DFT results

compound  system  method  remark  ¹¹⁵In Fermi contact hyperfine coupling [MHz]  principal hyperfine parameter A_ii of ¹¹⁵In (smallest in magnitude) [MHz]  ¹¹⁵In hyperfine coupling tensor principal component (intermediate in magnitude) [MHz]  ¹¹⁵In hyperfine interaction along the principal axis of strongest coupling [MHz]
low-density amorphous InGaZnO4 (5.53 g/cm³)  In atom (neighbours O at 2.06, 2.15, 2.20, 2.22, 2.23 and 2.23 Å; nearest metal Zn at 3.07 Å; 5.24 Å from the defect) at an O vacancy holding one H (charge 0; as H on metal; the missing O was bonded to 2 In and 1 Zn; nearest metals Zn at 1.9 Å, In at 2.2 Å, In at 2.2 Å, In at 3.2 Å and Zn at 3.2 Å)  r2SCAN  not checked against measurements; a learned potential made the glass; it may ionize in a larger cell; this method's Ga and In couplings were 30 to 70% too small in two measured radicals; the isotropic part lacks core polarization; this form is never the stable one in HSE06  61.0  60.1  60.6  62.3